Calculated properties

| Crystal | Symmetry | Case | Functional | Remark | Result |
|---|---|---|---|---|---|
| MgZn2WO6 | R3 | - | RS-DDH | - | calculated width of the largest electronic gap close to EF 4.667 eV; calculated E_LUMO − E_HOMO 4.667 eV |
| Ga3In3S2Te4 | Cm, #8 | 2D sheet, 2 layers | rVV10 | - | IP 5.37 eV |
| N2VW | P3m1, #156 | neutral W vacancy (site 1 of 3), 48-atom cell | PBEsol | - | density of states N(E) averaged over approximately EF ± 0.4 eV 0.384 states/eV per atom |
| MoSSe7W3 | Pm, #6 | neutral Se vacancy (site 4 of 7), 24-atom cell, from the pure elements | r²SCAN | doubtful: it includes the strain energy of another functional's geometry | formation enthalpy 3.16 eV |